First-principles data

DFT-PBEsol predicts that AgBaSi (space group P63/mmc, hexagonal) has a density of states within about 0.2 eV of the Fermi level of 0.801 states/eV per atom, a shear modulus (Hill average) of 21.14 GPa, a Young's modulus (Hill average) of 55.85 GPa, an elastic constant C11 of 90.16 GPa, an elastic constant C12 of 53.38 GPa and an elastic constant C13 of 30.53 GPa. DFT (r2SCAN) gives Heusler GaNi2V a density of states within about 0.2 eV of the Fermi level of 0.778 states/eV per atom and a mean Fermi velocity of 2.621 10⁵ m/s. r²SCAN+SOC gives a (110)-oriented CuSc2Se surface (space group Cmcm, orthorhombic) (thickness t = 10.8 Å) a density of states within about 0.2 eV of the Fermi level of 0.697 states/eV per atom. HSE06+D3(BJ) gives ErHCl (space group R-3m, rhombohedral) a density of states within about 0.2 eV of the Fermi level of 0.141 states/eV per atom, a spin polarisation near the Fermi level of 23.39 % and a largest spin moment on one atom of 2.968 μB. hybrid DFT (HSE06) predicts that a (010) thin film of SnCuAuAg (~9 Å thick, indexed on the ordered crystal's axes) has a density of states within about 0.2 eV of the Fermi level of 0.238 states/eV per atom. HSE12s gives a (10-10)-oriented BiIn5 surface (space group R32, rhombohedral) (thickness t = 9.9 Å) (remark: doubtful: the cells may differ in a second way, such as a distortion that only some of them made, so their differences needn't come from the stated change) a density of states within about 0.2 eV of the Fermi level of 0.321 states/eV per atom. HSE12s gives Y2LaMg2 (space group Cmcm, orthorhombic) a density of states within about 0.2 eV of the Fermi level of 1.078 states/eV per atom. r²SCAN+SOC predicts that a (11-20)-oriented RhSrAs surface (space group P63/mmc, hexagonal) (thickness t = 6.2 Å) has a density of states within about 0.2 eV of the Fermi level of 0.583 states/eV per atom.